Simulation summary

When the point defect Ga_In in InPd2Np2 in P4/mbm (1 in 6) is calculated with r²SCAN (remark: not the ground state; doubtful: the cells may be in different spin or electronic states, so their differences needn't come from the stated change), the near-Fermi-level density of states (DOS, window half-width ≈ 0.4 eV) is 0.786 states/eV per atom, the spin polarization near the Fermi level is 30.94 % and the M_tot per cell is 47.22 μ_B.

We ran PBEsol+DMFT on RuLiO3 in R3c and found that its largest persistent d-electron local moment in the paramagnet is 0.805 μ_B, its maximum instantaneous local moment of a d shell is 1.854 μ_B and its ratio of the quasiparticle effective mass to the band mass is 1.816.

When TaVGe in Pnma is calculated with MGGAC, the near-Fermi-level density of states (DOS, window half-width ≈ 0.4 eV) is 0.408 states/eV per atom.

When the point defect Cd_In (site 1 of 3) in In3NAsSb in Imm2 (1 in 15) is calculated with AM05 (remark: doubtful: it includes the strain energy of another functional's geometry), the substitution energy E_sub is -0.12 eV.

We ran PET-OMAD-S (machine-learned potential) on a vanadium substitutional on Ta (8-fold site) in W4NbTa2 in Cm (1 in 8) and found that its substitution energy E_sub is 0.04 eV.

We ran MS-PBEl on In2Se3S2 in Cm and found that its mh* (harmonic average over directions) is 0.410 mₑ.

We ran LDA on a Ti2Sc2Ge2N(100) slab in I4/mmm (8.0 Å film) and found that its near-Fermi-level density of states (DOS, window half-width ≈ 0.2 eV) is 0.965 states/eV per atom.

When a neutral Te vacancy (4-fold site) in Ga2Te5 in C2/m (35-atom cell, Te-rich) is calculated with HSE06+D3(BJ) (remark: doubtful: it includes the strain energy of another functional's geometry), the E_form is 2.20 eV.